perovskite SrTiO3 with 4 Bi for Sr and 4 Sc for Ti in 8 formula units, one quasi-random cell, stress-free, space group Cc, pseudocubic axes a ≤ b ≤ c / r2SCAN+rVV10 (remark: this method missed its lab check; the cell is polar, so this may be a frozen ferroelectric's response; omits the quantum motion that keeps real SrTiO3 non-polar) / soft TO mode frequency for E ∥ a 49 cm-1 / frequency of the soft mode polarized along b 55 cm-1 / soft phonon frequency for polarization along c 55 cm-1 / soft-mode dielectric strength normalised to the sum over all polar phonons (E ∥ a) 0.29 / soft-mode fraction of the ionic dielectric constant along b 0.09 / fractional soft-mode contribution to ε_ion along c 0.09
wurtzite-structure GaN containing 4.17 at.% beryllium and 4.17 at.% silicon relative to total cations, zero stress, one Ga₄₄Be₂Si₂N₄₈ SQS supercell, coherent switching path through the planar layered-hexagonal structure / r2SCAN (remark: the same calculation in r2SCAN+rVV10 missed its lab check; real films switch at far lower fields) / ideal coercive field from the steepest point of the switching energy profile, forward 38.1 MV/cm / backward intrinsic coercive field (maximum-slope estimate from the switching path) 37.6 MV/cm
a Ge dangling bond (backed by two Si and one Ge) near the interface of SiO2 on relaxed Si0.5Ge0.5(001), 0.5 Å into the Si0.5Ge0.5 from interface 2, total charge 0, reaction: Ge-H + H2O → Ge-OH + H2 / HSE06 + transition-state theory with a kT/h prefactor (remark: one path at one site in one model; not checked against measurements) / log10 of the forward rate constant (s⁻¹) from the ZPE-corrected barrier at 125 °C -13.6 / log10 of the forward rate constant (s⁻¹) from the ZPE-corrected barrier at 400 °C -2.6
amorphous ternary oxide containing gallium and zinc in a mole ratio of 1 to 1, O atom (bonded to 2 Ga and 2 Zn; to 2 Ga and 1 Zn without the defect; 3.77 Å from the defect) at interstitial H (charge +1; as a hydroxyl; nearest metals Ga at 2.4 Å, Ga at 2.5 Å, Ga at 2.6 Å, Zn at 2.9 Å and Zn at 3.1 Å) / r2SCAN (remark: such values missed their lab check; a learned potential made the glass; includes a lasting rearrangement of the glass) / C_Q (e²qQ/h) of ¹⁷O 3.54 MHz / quadrupole asymmetry parameter η 0.41